HSE06 run on ordered Mg₀.₅Zn₀.₅Pt₃ (space group Fm3̄m), -1.6% (111) biaxial strain finished: density of states within about 0.2 eV of the Fermi level = 0.698 states/eV per atom, energy relative to the unstrained cell = 10.20 meV/atom, mean in-plane stress, positive in tension = -7.231 GPa
r2SCAN run on MnNa₂TeO₆ (space group R3), opposite spins on successive (101̄1) layers finished: volume = 11.9 Å³ per atom
r2SCAN run on MgSnP2O8 (space group C2/m), +1% biaxial strain in the (010) plane, other dimensions held finished: theoretical smallest direct gap = 3.775 eV
r2SCAN run on intermetallic Ca₂Co₂Cu (space group Immm), FM configuration finished: density of states within about 0.4 eV of the Fermi level = 0.810 states/eV per atom, spin polarisation near the Fermi level = -56.69 %, largest spin moment on one atom = 1.416 μB